WSi2 (space group I4/mmm), Si self-interstitial (Si_i); RPBE + transition-state theory with r²SCAN vibrations (remark: the same calculation in r2SCAN missed its lab check on diffusion in compounds); log10 D_d ∥ c (defect diffusivity in cm²/s, T = 300 °C) -19.7